Simulation summary

[r²SCAN+rVV10] bare InP(110), surface In atom (bonded to 2 P, and to O of the adsorbate; 0.6 Å below the adsorbate-free surface's top heavy atom) beside reacted RuO4 (split into O3Ru (on In and P) and O (on In and P)), coverage 0.68 per nm² (remark: other products may be lower): shortest bond length In-P = 2.43 Å, longest bond length In-P = 2.46 Å, bond length In-O (to the adsorbate) = 2.12 Å